ordered W₀.₅Mo₀.₅Se₁.₅Te₀.₅, 2D slab, uniaxial strain ε_yy = +0.75%, y in-plane and ⊥ shortest lattice vector
functional: GGA-PBEsol
harmonic average of the effective mass of holes over crystal directions: 0.586 m_0
strain energy E_s: 0.589 meV/atom
2D uniaxial stress σ (positive in tension): 0.815 N/m

FeBi₂LaO₆ (space group R3)
functional: GGA-PBE
remark: doubtful
harmonic average of the effective mass of holes over crystal directions: 2.131 m_0

ZnSnTe₂, 2D slab, biaxial in-plane strain ε = +3%
functional: GGA-PBEsol
remark: doubtful
electron affinity: 4.68 eV

Al₂InScO₆ (space group R3), -2% (0001) biaxial strain
functional: GGA-PBE
remark: doubtful
harmonic average of the effective mass of holes over crystal directions: 2.140 m_0

GaReZn₄ (space group F-43m)
functional: AM05
density of states within about 0.2 eV of the Fermi energy: 0.623 states/eV per atom

Co₃Pd₃Si₂Ge (space group Pm)
functional: GGA-PBEsol
volume per atom: 12.7 Å³ per atom

Ga₅InSb₆ (space group Cm)
functional: GGA-PBE
volume per atom: 31.6 Å³ per atom

MnCd₂SiO₆ (space group Fm-3m)
functional: r2SCAN meta-GGA
remark: not the ground state
theoretical band-gap energy: 0.90 eV

WNbGe₂Si₂ (space group Cm), +2% (001) biaxial strain
functional: SevenNet-l3i5 (machine-learned potential)
strain energy E_s: 10.18 meV/atom
average of the two in-plane principal stresses (tension taken as positive): 5.344 GPa

ordered Cd₀.₅Zn₀.₅Se (space group R3m), +1% (0001) biaxial strain
functional: Stillinger-Weber (force field)
remark: without LO-TO splitting
highest phonon wavenumber at q = 0 (without LO–TO splitting): 314 cm-1

NaCl-type silver(I) chloride, initially in the B1 phase
functional: GGA-PBEsol
static k value: 12.2
measured: static permittivity 11.2 (298 K)

TaNaN₂ (space group R-3m)
functional: TPSS
remark: doubtful: it includes the strain energy of another functional's geometry
formation enthalpy: -0.64 eV atom⁻¹

PbCa₃S (space group Pm-3m), under 1 GPa pressure
functional: rSCAN
theoretical lowest direct bandgap: 0.145 eV

perovskite barium tin oxide
functional: GGA-PBEsol
density: 7.193 g/cm3
average nearest-neighbour interatomic distance: 2.233 Å
unit cell dimension a: 4.125 Å
Sn-site bond length averaged over the 6 nearest neighbours: 2.062 Å
measured: density 7.238 g/cm³, a = 4.115 Å (cubic perovskite)

VTaO₅ (space group I4mm)
functional: PW91
formation enthalpy: -2.50 eV atom⁻¹

Rb2HI (space group P4/mmm), at 1 GPa
functional: GGA-PBEsol
unit cell dimension a: 3.954 Å
unit cell dimension c: 7.957 Å
density: 3.989 g/cm3
average nearest-neighbour interatomic distance: 3.362 Å
Rb-site bond length averaged over the 9 nearest neighbours: 3.439 Å